DFT results

DFT-r2SCAN predicts that monoclinic Ba2SrY2Cu2PtO10 in C2/m (calculated at 600 K) has a lattice thermal conductivity (a) of 2.1 W/(m K), a lattice thermal conductivity (b) of 2.4 W/(m K) and a lattice thermal conductivity (c) of 2.0 W/(m K). DFT-r2SCAN gives Na5AmO6 in C2/m (at 300 K) a lattice thermal conductivity (a) of 2.5 W/(m K), a lattice thermal conductivity (b) of 2.5 W/(m K) and a lattice thermal conductivity (c) of 2.8 W/(m K). DFT-r2SCAN gives monoclinic barium selenite in P21/m (calculated at 300 K) a lattice thermal conductivity of 2.1 W/(m K), an isotopically pure lattice thermal conductivity of 2.1 W/(m K), a lattice thermal conductivity in 100 nm grains of 1.6 W/(m K), a lattice thermal diffusivity of 1.1 mm²/s, an isochoric heat capacity of 1.90 MJ/(m³ K) and a heat capacity weighted anharmonic linewidth percent of frequency of 3.8. DFT-r2SCAN predicts that hexagonal gadolinium indate in P63cm (calculated at 600 K) has a lattice thermal conductivity of 5.8 W/(m K), an isotopically pure lattice thermal conductivity of 5.9 W/(m K), a lattice thermal conductivity in 100 nm grains of 3.7 W/(m K), a lattice thermal diffusivity of 2.1 mm²/s, an isochoric heat capacity of 2.72 MJ/(m³ K) and a heat capacity weighted anharmonic linewidth percent of frequency of 4.3.